Simulation summary

We ran r2SCAN+D3(BJ) on an ultrathin sheet of Ga₂AsI (Cm) (2 layers) and found that its cleavage energy is 0.3 J/m².
We ran r²SCAN on L12 Ag3Au (Pm-3m) and found that its density of states within about 0.4 eV of the Fermi level is 0.267 states/eV per atom.
When Bi4Sb4Se6TeS5 (Pm) is calculated with PBE+D3(BJ), the volume is 27 Å³ per atom.
When Pt₃Pd₂ (R-3m) is calculated with GGA-PBE, the calculated band gap is 0.0 eV.
We ran GGA-PBE on the (101) surface of ThCr2Si2-type BaCo2As2 (I4/mmm) (11.4 Å film) and found that its work function is 4.0 eV.
When Al_Ga in copper gallium diselenide (CuGaSe₂) (P3m1) (1 in 9) is calculated with PET-OMat-S (machine-learned potential), the substitution energy is -0.5 eV.
We ran GGA-PBEsol on the L11 CoPt (11-20) surface (8.0 Å film) and found that its mean distance to the nearest neighbour is 2.505 Å, its distance between the film's outermost nuclei is 6.629 Å and its shortest distance between two atoms is 2.415 Å.
When a (11-20) slab of scandium oxide (Sc₂O₃) (R3m) (8.5 Å film) is calculated with GGA-PBEsol, the surface energy is 0.8 J/m².
We ran rev-vdW-DF2 on a sheet of GeSb2S2Te2 (R3m) (1 layer) (remark: doubtful) and found that its electron affinity is 4.4 eV.
We ran GGA-PBE on the Zintl phase NaIn (001) surface (3.7 Å film) and found that its work function is 2.8 eV.
When the ScNbCo₂Sb₂ (11-20) surface (R3m) (6.3 Å film) is calculated with PET-OMat-S (machine-learned potential), the surface energy is 1.6 J/m².
We ran PBE+D3(BJ) on the Ga₂AlN₃ (010) surface (Imm2) (18.9 Å film) and found that its ionization energy is 5.9 eV.
We ran PBE+D3(BJ) on neutral Va_As (site 6 of 6) in InGaAs₂ (P1) (24-atom cell, from the pure elements) (remark: doubtful: it includes the strain energy of another functional's geometry) and found that its formation energy is 1.7 eV.
When an ultrathin sheet of Sc₃SbTe₆ is calculated with GGA-PBE, the ionization energy is 5.4 eV.
We ran PBE+D3(BJ) on the chalcopyrite silver gallium sulfide (110) surface (8.0 Å film) and found that its ionization energy is 6.0 eV.
When the Ge₂SiN₄ (010) surface (P2₁/m) (4.6 Å film) is calculated with GGA-PBEsol, the mean distance to the nearest neighbour is 1.745 Å, the distance between the film's outermost nuclei is 3.762 Å and the shortest distance between two atoms is 1.630 Å.
We ran GGA-PBEsol on the (10-11) surface of PtNi2 (P-3m1) (10.7 Å film) and found that its density of states within about 0.2 eV of the Fermi level is 1.633 states/eV per atom, its spin polarisation near the Fermi level is -69.15 % and its largest spin moment on one atom is 0.788 μB.
We ran GGA-PBE on the (001) surface of WMo2 (Fmmm) (20.0 Å film) (remark: doubtful: it includes the strain energy of another functional's geometry) and found that its surface energy is 2.8 J/m².
When TiNiSi₂ (Pmn2₁) is calculated with GGA-PBEsol, the volume is 13 Å³ per atom.
When W_Nb in NbMo₃N₄ (P-6m2) (1 in 4) is calculated with RPBE, the density of states within about 0.4 eV of the Fermi level is 0.362 states/eV per atom.
We ran HSE06@PBE on C substituting for N in a sheet of BN (11.1% C) and found that its ionization energy is 6.1 eV.
When a neutral H interstitial in rock-salt InN (Fm-3m) (32-atom cell, In-rich) is calculated with PET-OMat-S (machine-learned potential), the formation energy is 0.6 eV.
When Pb_In in InGa₃Se₂S₂ (P3m1) (1 in 4) is calculated with r2SCAN+rVV10 (remark: doubtful: it includes the strain energy of another functional's geometry), the substitution energy is 1.9 eV.
When a sheet of InSb3Se4S2 is calculated with SCAN (remark: doubtful), the ionization energy is 5.4 eV.
When Sb_Te (site 1 of 3) in TiMoSeTe₃ (P3m1) (1 in 12) is calculated with LDA, the density of states within about 0.4 eV of the Fermi level is 0.490 states/eV per atom.
We ran PBE+D3(BJ) on an ultrathin sheet of cadmium chloride (CdCl₂) (P-4m2) (3 layers) and found that its electron effective mass is 0.42 electron masses.
When the hcp nickel (10-10) surface (P6₃/mmc) (4.3 Å film) is calculated with GGA-PBE, the magnetic moment is 0.7 μB per atom.
We ran LDA on neutral Va_Sb in BiSbSeTe₂ (P-1) (30-atom cell) (remark: doubtful) and found that its net spin moment of the cell is 0.203 μB and its largest spin moment on one atom is 0.094 μB.
We ran LDA on the NiCo₂Ge₂ (11-20) surface (P3m1) (7.7 Å film) and found that its work function is 5.1 eV.
We ran GGA-PBEsol on neutral Va_Ga in SC16 gallium arsenide (Pa-3) (32-atom cell, Ga-rich) (remark: doubtful: it includes the strain energy of another functional's geometry) and found that its formation energy is 2.1 eV.
When a (10-10) thin film of zinc sulfide (ZnS) (about 13 Å thick, with Se for the outermost S) is calculated with GGA-PBE, the mean distance to the nearest neighbour is 2.348 Å, the height between the outermost atoms is 11.87 Å and the distance from a replaced site to the nearest atom of the rest of the film is 2.342 Å.
When Sr₂HfZrO₆ (I4/m) is calculated with LDA (remark: doubtful: it includes the strain energy of another functional's geometry), the energy of mixing from SrZrO3 and SrHfO3 in the I4/mcm structure is -0.075 meV/atom.